Calculated properties

According to LDA, the (010) surface of BeZnS2 (space group Pmc21) (18.8 Å film) (remark: doubtful: it includes the strain energy of another functional's geometry) has an E_surf of 0.7 J/m².